Calculated properties

At the MACE-MPA-0+D3(BJ) (machine-learned potential) level, Sn3SiO8 (space group Immm) shows a G_Hill of 89.09 GPa, an E_Hill of 232.9 GPa, a highest Gamma-point phonon wavenumber of the calculated cell of 792.9 cm⁻¹, a mixing energy relative to SnO2 and SiO2 in the P42/mnm structure of 82.56 meV atom⁻¹, a Poisson's ratio (Hill) of 0.307 and a v_L (polycrystal) of 7.105 km/s.
At the PET-MAD-S 1.6+D3(BJ) (machine-learned potential) level, SnGe2N4 (space group P21/m) shows a G_Hill of 56.77 GPa, an E_Hill of 152.7 GPa, a highest Gamma-point phonon wavenumber of the calculated cell of 901.2 cm⁻¹, a mixing energy relative to Ge3N4 and Sn3N4 in the P63/m structure of 36.46 meV atom⁻¹, a Poisson's ratio (Hill) of 0.345 and a Vickers hardness (empirical model) of 8.573 GPa.
According to SevenNet-l3i5 (machine-learned potential), ordered W0.5Mo0.5Si2 (space group C2/m, no. 12) has a G_Hill of 97.61 GPa and an E_Hill of 253.9 GPa.
According to PET-OMat-S (machine-learned potential), AgCu2Al3 (space group C2) has a G_Hill of 28.93 GPa, an E_Hill of 79.17 GPa, a Poisson's ratio (Hill) of 0.368, a v_L (polycrystal) of 4.828 km/s, a speed of sound (shear waves, polycrystal) of 2.203 km/s and a θ_D from elastic constants of 302.0 K.
According to PET-OMat-S (machine-learned potential), InGa2Al3As5P (space group Cm, no. 8) has a G_Hill of 36.62 GPa, an E_Hill of 92.13 GPa, a highest Gamma-point phonon wavenumber of the calculated cell of 408.2 cm⁻¹ and a mixing energy relative to InGa2Al3As6 and InGa2Al3P6 in the Cm structure of 1.649 meV atom⁻¹.
At the DFT-PBE level, NaMg4LaBi4 (space group P2/m, no. 10) shows a G_Hill of 20.22 GPa and an E_Hill of 50.75 GPa.
According to MACE-MPA-0 (machine-learned potential), Y2SiGeO7 (space group Cm, no. 8) has a G_Hill of 50.30 GPa, an E_Hill of 133.3 GPa, a highest Gamma-point phonon wavenumber of the calculated cell of 957.4 cm⁻¹ and a mixing energy relative to Y2Si2O7 and Y2Ge2O7 in the C2/m structure of 4.337 meV atom⁻¹.
According to PET-MAD-S 1.6 (machine-learned potential), ordered AlP0.5Sb0.5 (space group C2, no. 5) has a G_Hill of 35.43 GPa and an E_Hill of 89.47 GPa.
According to SevenNet-l3i5 (machine-learned potential), Mo3Co2Si3 (space group Cmcm, no. 63) has a G_Hill of 62.09 GPa, an E_Hill of 170.2 GPa and a highest Gamma-point phonon wavenumber of the calculated cell of 501.2 cm⁻¹.
At the PET-OMAD-S+D3(BJ) (machine-learned potential) level, ordered Hf0.8Ti0.2S2 (space group C2/m, no. 12) shows a G_Hill of 34.14 GPa, an E_Hill of 83.31 GPa and a Poisson's ratio (Hill) of 0.220.
At the EAM (force field) level, Co4PdPtNi8 (space group P2/m, no. 10) shows a G_Hill of 67.48 GPa, an E_Hill of 179.7 GPa, a highest Gamma-point phonon wavenumber of the calculated cell of 308.6 cm⁻¹, a mixing energy relative to Co2PdNi4 and Co2PtNi4 in the R-3m structure of 8.005 meV atom⁻¹, a Poisson's ratio (Hill) of 0.331 and a v_L (polycrystal) of 5.099 km/s.
According to PET-OMat-S (machine-learned potential), GaAlAsSb (space group Pmm2) has a G_Hill of 33.08 GPa and an E_Hill of 82.23 GPa.
According to DFT (LDA), ordered Ga0.6Al0.4P0.2As0.8 (space group R3m, no. 160) has a G_Hill of 46.27 GPa, an E_Hill of 115.6 GPa, an elastic tensor component C11 of 147.2 GPa and an elastic tensor component C12 of 46.49 GPa.
According to MACE-MPA-0 (machine-learned potential), Al2SnO5 (space group Cmcm, no. 63) has a G_Hill of 78.92 GPa, an E_Hill of 205.6 GPa, a highest Gamma-point phonon wavenumber of the calculated cell of 819.4 cm⁻¹, a Poisson's ratio (Hill) of 0.302, a v_L (polycrystal) of 7.744 km/s and a speed of sound (shear waves, polycrystal) of 4.121 km/s.
According to PET-MAD-S 1.6 (machine-learned potential), HfSnGe2Si2N8 (space group Pm, no. 6) has a G_Hill of 37.73 GPa, an E_Hill of 105.7 GPa, a highest Gamma-point phonon wavenumber of the calculated cell of 990.9 cm⁻¹, a Poisson's ratio (Hill) of 0.401, a v_L (polycrystal) of 6.413 km/s and a speed of sound (shear waves, polycrystal) of 2.606 km/s.
At the Stillinger-Weber (force field) level, CdHgZn6Se8 (space group Cm) shows a G_Hill of 27.33 GPa, an E_Hill of 71.51 GPa, a highest Gamma-point phonon wavenumber of the calculated cell of 329.0 cm⁻¹ and a mixing energy relative to CdZn3Se4 and HgZn3Se4 in the P3m1 structure of 0.143 meV atom⁻¹.